| Compound | Space group | System | Method | Result |
|---|---|---|---|---|
| B3N2P | I-4m2, No. 119 | at a pressure of 6 GPa | r2SCAN meta-GGA | a-axis lattice constant 2.765 Å; c-axis length 11.79 Å; theoretical density 3.369 g cm⁻³; mean distance to the closest neighbouring atom 1.664 Å; minimum distance from P to its nearest neighbors 1.852 Å; distance from P to its farthest first-shell neighbor 1.852 Å |
| PtAg3 | Pm-3m | +1% biaxial strain in the (111) plane | r2SCAN meta-GGA | a-axis lattice constant 4.066 Å; theoretical density 12.82 g cm⁻³; mean distance to the closest neighbouring atom 2.857 Å; minimum distance from Pt to its nearest neighbors 2.857 Å; distance from Pt to its farthest first-shell neighbor 2.893 Å; strain perpendicular to the (111) plane -0.915 % |